Task: estimate the r2SCAN meta-GGA result for an In atom (bonded to 6 O; 3.94 Å from the defect) at an O vacancy holding one H (charge +1; as H on metal; the missing O was bonded to 1 Ga and 2 Zn; nearest metals Ga at 1.5 Å, Zn at 2.0 Å, Zn at 2.6 Å, Ga at 2.9 Å and Ga at 2.9 Å) in melt-quenched amorphous InGaZnO4 (quench rate 3 K/ps) (remark: such values missed their lab check, which had only other elements; a learned potential made the glass; includes a lasting rearrangement of the glass).
Answer: ¹¹⁵In quadrupole coupling C_Q (eQV_zz/h) -254 MHz and η_Q 0.38